Ir(111) (clean surface), C atom (bonded to O and 2 C; one of 3 alike) of intact adsorbed Ir(acac)3, adsorption density 0.63 nm⁻² / r2SCAN ΔSCF on r2SCAN+rVV10 geometries (remark: not checked against measurements) / initial-state part of the C 1s shift (relative to C bonded to O and 2 C in gaseous Ir(acac)3, after adding the adsorbate-free surface's work function): 2.07 eV
bare AlN(10-10), C atom (in C5H2F5O2; bonded to 3 F and C) of reacted hexafluoroacetylacetone (enol) (split into C5H2F5O2 (on Al and N) and F (on Al)), coverage 1.08 per nm² / r2SCAN ΔSCF on r2SCAN+rVV10 geometries (remark: not checked against measurements; other products may be lower) / initial-state part of the C 1s shift (relative to C bonded to 3 F and C in gaseous Hhfac, 1.34, 1.34, 1.34 and 1.52 Å from its heavy neighbours): -0.02 eV
0.5 ML O(3-fold hollow)/Mo(110)-(2×1), C atom (bonded to H, 2 C and Co; one of 5 alike) of intact adsorbed CoCp(CO)2, adsorption density 0.89 nm⁻² / r2SCAN ΔSCF on r2SCAN+rVV10 geometries (remark: not checked against measurements) / initial-state part of the C 1s shift (relative to C bonded to H, 2 C and Co in gaseous CoCp(CO)2, after adding the adsorbate-free surface's work function): 0.79 eV
adsorbate-free CoSi2(111) cut to expose an intact Si-Co-Si sandwich layer, C atom (bonded to H and 2 C; one of 4 alike) of intact adsorbed HfCp(NMe2)3, adsorption density 0.91 nm⁻² / r2SCAN ΔSCF on r2SCAN+rVV10 geometries (remark: not checked against measurements; partly dissociated, with a bond stretched by over 18%) / initial-state part of the C 1s shift (relative to C bonded to H, 2 C and Hf in gaseous HfCp(NMe2)3, after adding the adsorbate-free surface's work function): 0.56 eV
amorphous InGaZnO4 with 6.9 OH per nm², C atom (in C5H8InO3; bonded to H and 2 C) of the adsorbed product of the step O-In(acac)2* + H2O → O-In(OH)(acac)* + Hacac (earlier: In(acac)3 binds at O-H and loses acac as Hacac), coverage 0.86 per nm² / r2SCAN ΔSCF on r2SCAN+rVV10 geometries (remark: not checked against measurements; one small patch, and a learned potential made the glass; the surface is metastable, as it has a lower form; the product may have lower forms) / initial-state part of the C 1s shift (relative to C bonded to H and 2 C in gaseous In(acac)3): 0.15 eV / final-state (screening) part of the C 1s shift (relative to C bonded to H and 2 C in gaseous In(acac)3): -0.73 eV
NH2/NH-terminated β-Si3N4(0001) with 6.0 NH2 nm⁻² and 6.0 NH nm⁻², C atom (in C9H17N2Zr; bonded to 3 H and N; one of 4 alike) of the adsorbed product of the step N-H* + ZrCp(NMe2)3 → N-Zr(C5H5)(NMe2)2* + HNMe2, adsorption density 0.67 nm⁻² / r2SCAN ΔSCF on r2SCAN+rVV10 geometries (remark: not checked against measurements; the product may have lower forms) / initial-state part of the C 1s shift (relative to C bonded to 3 H and N in gaseous ZrCp(NMe2)3): -0.16 eV
bare monoclinic-phase HfO2 (-111) substrate, C atom (bonded to H and 3 F) of intact adsorbed CHF3, adsorption density 0.76 nm⁻² / r2SCAN ΔSCF on r2SCAN+rVV10 geometries (remark: not checked against measurements) / initial-state C 1s core-level shift vs. C bonded to H and 3 F in gas-phase CHF3: 0.52 eV
uncovered (100) face of Si0.5Ge0.5, reconstructed into asymmetric dimers with primitive (2×2) periodicity, C atom (bonded to H, 2 C and O) of intact adsorbed iPrOH, adsorption density 0.82 nm⁻² / r2SCAN ΔSCF on r2SCAN+rVV10 geometries (remark: not checked against measurements; one random arrangement of the alloy) / initial-state part of the C 1s shift (relative to C bonded to H, O and 2 C in gaseous iPrOH): 1.99 eV
α-cristobalite SiO2(101) with 4.9 single silanols per nm², C atom (in C6H18SbSi2Sn; bonded to 3 H and Si; one of 6 alike) of the adsorbed product of the step O-SnCl* + Sb(SiMe3)3 → O-Sn(Sb(SiMe3)2)* + SiMe3Cl (earlier: SnCl2 binds at O-H and loses Cl as HCl), coverage 0.61 per nm² / r2SCAN ΔSCF on r2SCAN+rVV10 geometries (remark: not checked against measurements; the product may have lower forms) / initial-state part of the C 1s shift (relative to C bonded to 3 H and Si in gaseous Sb(SiMe3)3): 0.33 eV
bare monoclinic ZrO2(-111), C atom (bonded to O and Co, and to O of the surface) of intact adsorbed CoCp(CO)2, coverage 0.75 per nm² / r2SCAN ΔSCF on r2SCAN+rVV10 geometries (remark: not checked against measurements) / initial-state part of the C 1s shift (relative to C bonded to O and Co in gaseous CoCp(CO)2): 0.77 eV
distorted, bare (100) slab of cubic TaN, C atom (bonded to 2 H, N and C; one of 4 alike) of intact adsorbed Hf(NEtMe)4, adsorption density 0.65 nm⁻² / r2SCAN ΔSCF on r2SCAN+rVV10 geometries (remark: not checked against measurements; the thin slab distorts; the surface is metastable, as it has a lower form; the slab is probably too thin, so it may be 0.4 eV off) / initial-state part of the C 1s shift (relative to C bonded to 2 H, N and C in gaseous Hf(NEtMe)4, after adding the adsorbate-free surface's work function): 1.03 eV
bare Si(100), with buckled dimers (p(2×2)), C atom (bonded to H and 2 C; one of 3 alike) of intact adsorbed aniline, coverage 0.85 per nm² / r2SCAN ΔSCF on r2SCAN+rVV10 geometries (remark: not checked against measurements) / initial-state part of the C 1s shift (relative to C bonded to H and 2 C in gaseous aniline, a mean over 3 such atoms): 1.53 eV